Within r²SCAN, orthorhombic CaAgAuZn2 (Imm2) is found to have a modulus of rigidity (G) of 16.3 GPa, a Young's modulus of 45.4 GPa, a Poisson's ratio (μ) of 0.39, a density of 7.93 g/cm³, a bulk modulus of 68.6 GPa and a universal anisotropy of 1.4.
Ti6RhP2 (P-62m) was studied in r²SCAN, where its modulus of rigidity (G) equals 80.0 GPa, its Young's modulus equals 206 GPa, its Poisson's ratio (μ) equals 0.28, its density equals 5.47 g/cm³, its bulk modulus equals 158 GPa and its universal anisotropy equals 0.20.
monoclinic ZnGeO3 (C2/c) was studied in r²SCAN, where its modulus of rigidity (G) equals 49.0 GPa, its Young's modulus equals 127 GPa, its Poisson's ratio (μ) equals 0.30, its density equals 5.53 g/cm³, its bulk modulus equals 83.8 GPa and its universal anisotropy equals 2.1.
Within r²SCAN, monoclinic Tl3BS3 (P2_1/m) is found to have a modulus of rigidity (G) of 6.5 GPa, a Young's modulus of 17.3 GPa, a Poisson's ratio (μ) of 0.33, a density of 6.57 g/cm³, a bulk modulus of 16.4 GPa and a universal anisotropy of 1.2.
tetragonal BaCaRhIn2 (P4/mmm) was studied in r²SCAN, where its modulus of rigidity (G) equals 24.7 GPa, its Young's modulus equals 63.8 GPa, its Poisson's ratio (μ) equals 0.29, its density equals 5.76 g/cm³, its bulk modulus equals 50.8 GPa and its universal anisotropy equals 2.4.
Within r²SCAN, tetragonal Sr3Tc2O7 (I4/mmm) is found to have a modulus of rigidity (G) of 82.6 GPa, a Young's modulus of 211 GPa, a Poisson's ratio (μ) of 0.28, a density of 5.92 g/cm³, a bulk modulus of 157 GPa and a universal anisotropy of 0.24.
Li3Ca2PaS6 (C2/m) was studied in r²SCAN, where its modulus of rigidity (G) equals 22.6 GPa, its Young's modulus equals 57.1 GPa, its Poisson's ratio (μ) equals 0.26, its density equals 3.47 g/cm³, its bulk modulus equals 39.2 GPa and its universal anisotropy equals 1.1.
monoclinic Y6RhP2Se3 (C2/m) was studied in r²SCAN, where its modulus of rigidity (G) equals 47.3 GPa, its Young's modulus equals 119 GPa, its Poisson's ratio (μ) equals 0.26, its density equals 5.47 g/cm³, its bulk modulus equals 81.1 GPa and its universal anisotropy equals 0.47.
Within r²SCAN, tetragonal SrRuPF (P4/nmm) is found to have a modulus of rigidity (G) of 49.8 GPa, a Young's modulus of 127 GPa, a Poisson's ratio (μ) of 0.27, a density of 5.67 g/cm³, a bulk modulus of 89.9 GPa and a universal anisotropy of 0.64.
Within r²SCAN, orthorhombic MgGaF5 (P2_12_12_1) is found to have a modulus of rigidity (G) of 38.3 GPa, a Young's modulus of 98.0 GPa, a Poisson's ratio (μ) of 0.28, a density of 4.01 g/cm³, a bulk modulus of 73.6 GPa and a universal anisotropy of 1.6.
orthorhombic Zn13Al3 (Amm2) was studied in r²SCAN, where its modulus of rigidity (G) equals 12.2 GPa, its Young's modulus equals 35.0 GPa, its Poisson's ratio (μ) equals 0.43, its density equals 6.53 g/cm³, its bulk modulus equals 78.9 GPa and its universal anisotropy equals 5.2.
SrAlAs (Pnma) was studied in r2SCAN+rVV10, where its modulus of rigidity (G) equals 34.8 GPa, its Young's modulus equals 85.4 GPa, its Poisson's ratio (μ) equals 0.23, its density equals 4.04 g/cm³, its bulk modulus equals 51.9 GPa and its universal anisotropy equals 0.08.